* three-coordinated Si bonded to one Ge, one O and one Si near the interface of HfO2/SiO2 on Si0.5Ge0.5(001) biaxially strained to Si, 0.4 Å into the Si0.5Ge0.5 from interface 4, the lower (001) face of Si0.5Ge0.5 against SiO2, total charge 0, reaction: Si• + H2 → Si-H + H: HSE06 (remark: one path at one site in one model; this method missed its lab check) reaction energy referenced to isolated reactants, with the products fully separated 0.89 eV
* amorphous In-Ga-Zn oxide (In:Ga:Zn = 3:2:1), O atom (bonded to 3 In and 1 Ga at 1.91 to 2.23 Å), defect-free, quenched sample 4: r2SCAN (remark: such values missed their lab check; a learned potential made the glass; the sign means little, as η is near 1) ¹⁷O C_Q 1.93 MHz, quadrupole asymmetry parameter η 0.90
* bare (0001) β-Si3N4, Co atom (in C12H9Co2O6; bonded to 5 C and Co; one of 2 alike) of reacted dicobalt hexacarbonyl tert-butylacetylene (split into C12H9Co2O6 (on N and Si) and H (on N)), coverage 0.67 per nm²: HSE06 ΔSCF on r²SCAN+rVV10 geometries (remark: its lab check passed, but had no case like this; the surface is metastable, as it has a lower form; its calibration, in a metal, may not carry over; other products may be lower; less sure for a transition metal in a compound) Co 2p3/2 core-level binding energy (CLBE, from the surface's pre-adsorption vacuum level, aligned to one measured peak) 785.90 eV
* hydroxylated α-cristobalite SiO2(101) with 4.9 single silanols per nm², reaction O-SbCl2* + H → O-SbCl* + HCl (ligand's removal by a hydrogen atom; following O-H* + SbCl3 → O-SbCl2* + HCl; the grafted Sb is bonded to one O of the surface), 1.63 nm² cell: transition-state theory on RPBE//r²SCAN+rVV10 (remark: not checked against measurements) decadic logarithm of the rate per available site in 1/s, from the gas phase over the barrier, at 1 Torr and 100 °C 3.6, decadic logarithm of the rate per available site in 1/s, from the gas phase over the barrier, at 1 Torr and 200 °C 3.9, decadic logarithm of the rate per available site in 1/s, from the gas phase over the barrier, at 1 Torr and 300 °C 4.2, decadic logarithm of the rate per available site in 1/s, from the gas phase over the barrier, at 1 Torr and 400 °C 4.4
* hydroxylated monoclinic ZrO2(-111) surface (4.5 bridging OH/nm²), Hf atom (bonded to O and 11 C, and to O of the surface) of intact adsorbed Hf(MeCp)2Me(OMe), coverage 0.75 per nm²: HSE06 ΔSCF on r²SCAN+rVV10 geometries (remark: its lab check passed, but had no case like this; its calibration, in a metal, may not carry over; less sure for a transition metal in a compound) Hf 4f7/2 core-level binding energy (CLBE, from the surface's pre-adsorption vacuum level, aligned to one measured peak) 20.70 eV
* ZrCl4 on zinc-blende ZnS(110) covered by one H2S per top-layer Zn, one third dissociated to SH + H, coverage 0.82 per nm², reacted: its Zr on 2 S, 1 of its Cl on 1 Zn, H2S came loose from the slab, and in the surface 1 S-Zn and 1 S-H bonds opened and 1 S-H bond formed: rev-vdW-DF2//r²SCAN+rVV10 (remark: not checked against measurements; other products may be lower) energy change on reactive adsorption of the gas-phase molecule (negative if exothermic) -0.98 eV
* the aqueous equilibrium [Co(C4H5O6)(H2O)4]²⁺ ⇌ [Co(C4H4O6)(H2O)4]⁺ + H⁺, ligand, in any protonation state: L-tartrate: ωB97M-V/SMD//B3LYP-D4 with 12 explicit outer waters (remark: this method missed its lab check; the method's mean absolute error on like measurements is 1.6 log units) pK_a at 25 °C 1.3, standard Gibbs free energy of reaction at 25 °C 7.6 kJ/mol
* non-crystalline In-Ga oxide of metal composition In:Ga = 1:2, O atom (bonded to 2 In and 1 Ga; to 1 In and 2 Ga without the defect; 3.01 Å from the defect) at an O vacancy (charge 0; the missing O was bonded to 3 Ga; nearest metals Ga at 1.4 Å, Ga at 1.6 Å, Ga at 2.3 Å, In at 3.2 Å and In at 3.7 Å): LAK on r²SCAN geometries (remark: such values missed their lab check; a learned potential made the glass; includes a lasting rearrangement of the glass) ¹⁷O C_Q 2.72 MHz
* (111)-oriented polar orthorhombic ZrO2 (space group Pca2_1) between short-circuited (0001)-oriented ruthenium electrodes, 6 cation planes thick, hcp Ru strained to fit the film, abrupt single-domain model, polarization counted from cubic fluorite, polarized from bottom to top, with one O vacancy just above cation plane 4 from the bottom (by its place in the cubic fluorite), on a site that is fourfold in the bulk, one per 46 Å², neutral cell, planes counted from the interface that the polarization points away from: r²SCAN+rVV10 (remark: not checked against measurements) cation ⟨q_Bader⟩ in cation layer 1 2.58 e, cation ⟨q_Bader⟩ in cation layer 2 2.68 e, cation ⟨q_Bader⟩ in cation layer 3 2.68 e, cation ⟨q_Bader⟩ in cation layer 4 2.47 e, cation ⟨q_Bader⟩ in cation layer 5 2.62 e, cation ⟨q_Bader⟩ in cation layer 6 2.51 e
* hydroxylated (-111)-oriented monoclinic HfO2 surface with 2.3 × 10¹⁴ terminal and 2.3 × 10¹⁴ bridging OH per cm², band of the Hf-O stretch of OH bonded to two Hf (mixed with the antisymmetric Hf-O stretch of O bonded to three Hf and Mo; one mode per cell) at the reacting site after the step O-H* + MoF6 → O-MoF5* + HF, 1.3 nm² cell: rev-vdW-DF2 (remark: such values missed their lab check in r2SCAN+rVV10; other bonds also changed, which the equation doesn't show; the product may have lower forms; less sure, as it couples to atoms that were held) harmonic vibrational wavenumber ν̃ 568 cm⁻¹
* NH_ad on the CoAl(110) facet terminated by both Al and Co and already bearing Al(CH3) at a surface density of 6.6 nm⁻², 0.91 nm² cell: RPBE//rev-vdW-DF2 (remark: the same calculation in rev-vdW-DF2 missed its lab check on clean surfaces; an adsorbed state may be short-lived) ΔEf [NH3(g)/H2(g) reference] 0.75 eV, adsorption energy relative to that on the clean surface (positive = destabilized) 0.72 eV
* amorphous oxide with a metal composition of In:Ga:Zn = 1:3:6, Zn atom (bonded to 3 O; to 4 O without the defect; 2.99 Å from the defect) at an O vacancy holding two H (charge +2; as one H on metal and a hydroxyl; the missing O was bonded to 3 In and 1 Zn; nearest metals In at 2.2 Å, In at 2.4 Å, Zn at 2.5 Å, In at 3.1 Å and In at 3.2 Å): r2SCAN (remark: not checked against measurements; a learned potential made the glass; without the cell's charged background, about 0.2 eV higher per unit of positive charge; with the core hole its sign may differ) initial-state Zn 1s core-level binding energy shift relative to the Zn average in the defect-free film 0.70 eV, initial-state Zn 1s core-level binding energy shift relative to the same atom in the defect-free structure 0.36 eV